Calculated properties

[r²SCAN, from the optical spectrum] tetragonal NaCa₂Mg₅Pd₂ (P4/mbm, #127): intraband plasma frequency = 4.66 eV
[HSE06 hybrid DFT] rhombohedral Rb₄HgP₂ (R-3m, #166): calculated E_g^dir = 1.61 eV
[r²SCAN+rVV10] orthorhombic thallium perrhenate (TlReO₄) (Pnma, #62): magnetic moment per atom = 0.0 Bohr magnetons per atom
[r²SCAN+rVV10] trigonal LaThN₂Br (P3m1, #156): enthalpy of formation = -2.1 eV atom⁻¹